First-principles data

crystal & space group & theory & remark & ΔE$_f$ [eV/atom] \\
\hline
monoclinic Zn$_6$S$_5$Te & Cm & DFT-PBE & - & -0.71 \\
rhombohedral NiCu$_3$ & R$\bar{3}$m & PET-OMat-S (machine-learned potential) & - & 0.00 \\
hexagonal Ga$_6$N$_5$P & P$\bar{6}$m2 & PET-OMat-S+D3(BJ) (machine-learned potential) & - & 0.20 \\
tetragonal PbSnSSe & P4/mmm & DFT-PBE & - & -0.47 \\
rhombohedral As$_2$STe$_2$ & R3m & PBE+D3(BJ) & - & -0.05 \\
Zr6NbGeO16 & C2 & MACE-MPA-0 (machine-learned potential) & - & -3.22 \\
rhombohedral Ga$_2$Se$_2$Te & R$\bar{3}$m & rev-vdW-DF2 & - & -0.34 \\
InAl3O6 & R3 & PBE+D3 & doubtful: it includes the strain energy of another functional's geometry & -2.67 \\